First-principles data

r2SCAN meta-GGA run on orthorhombic Zr2Ag3In3 (#47) finished: second-order elastic constant C11 = 132 GPa, second-order elastic constant C12 = 72.4 GPa, second-order elastic constant C13 = 91.8 GPa, second-order elastic constant C22 = 116 GPa, second-order elastic constant C23 = 93.9 GPa, second-order elastic constant C33 = 114 GPa
r2SCAN meta-GGA run on hexagonal SrAg4Al6 (#187) finished: second-order elastic constant C11 = 117 GPa, second-order elastic constant C12 = 75.8 GPa, second-order elastic constant C13 = 54.3 GPa, second-order elastic constant C33 = 134 GPa, second-order elastic constant C44 = 40.3 GPa
r2SCAN meta-GGA run on tetragonal La2PdIn8 (#123) finished: second-order elastic constant C11 = 108 GPa, second-order elastic constant C12 = 35.5 GPa, second-order elastic constant C13 = 40.0 GPa, second-order elastic constant C33 = 107 GPa, second-order elastic constant C44 = 29.5 GPa, second-order elastic constant C66 = 32.5 GPa
r2SCAN meta-GGA run on monoclinic tantalum(IV) oxide (TaO2) (#14) finished: second-order elastic constant C46 = -6.2 GPa
r2SCAN meta-GGA run on rhombohedral Ra2Mg(BO3)2 (#166) finished: second-order elastic constant C11 = 206 GPa, second-order elastic constant C12 = 105 GPa, second-order elastic constant C13 = 45.2 GPa, second-order elastic constant C33 = 93.6 GPa, second-order elastic constant C44 = 18.2 GPa, second-order elastic constant C14 = 16.0 GPa
r2SCAN meta-GGA run on cubic CuZr4Se4S4 (#216) finished: second-order elastic constant C11 = 99.1 GPa, second-order elastic constant C12 = 46.5 GPa, second-order elastic constant C44 = 38.2 GPa
r2SCAN meta-GGA run on orthorhombic NbVCo (#38) finished: second-order elastic constant C44 = 67.4 GPa, second-order elastic constant C55 = 65.3 GPa, second-order elastic constant C66 = 69.5 GPa
r2SCAN meta-GGA run on monoclinic K3NaTh2O6 (#15) finished: second-order elastic constant C44 = 24.2 GPa, second-order elastic constant C55 = 23.4 GPa, second-order elastic constant C66 = 35.0 GPa, second-order elastic constant C15 = -2.7 GPa, second-order elastic constant C25 = 4.6 GPa, second-order elastic constant C35 = 1.3 GPa
r2SCAN meta-GGA run on orthorhombic Sm3SbO7 (#63) finished: second-order elastic constant C44 = 105 GPa, second-order elastic constant C55 = 89.3 GPa, second-order elastic constant C66 = 83.4 GPa
r2SCAN meta-GGA run on CaAuGa2 (Cmcm) finished: second-order elastic constant C11 = 146 GPa, second-order elastic constant C12 = 45.5 GPa, second-order elastic constant C13 = 61.6 GPa, second-order elastic constant C22 = 141 GPa, second-order elastic constant C23 = 36.6 GPa, second-order elastic constant C33 = 116 GPa
r2SCAN meta-GGA run on monoclinic La8CuIn2 (#12) finished: second-order elastic constant C11 = 51.4 GPa, second-order elastic constant C12 = 28.5 GPa, second-order elastic constant C13 = 26.4 GPa, second-order elastic constant C22 = 68.4 GPa, second-order elastic constant C23 = 28.9 GPa, second-order elastic constant C33 = 62.1 GPa
r2SCAN meta-GGA run on hexagonal HfRh6Si4 (#187) finished: second-order elastic constant C11 = 357 GPa, second-order elastic constant C12 = 153 GPa, second-order elastic constant C13 = 198 GPa, second-order elastic constant C33 = 328 GPa, second-order elastic constant C44 = 111 GPa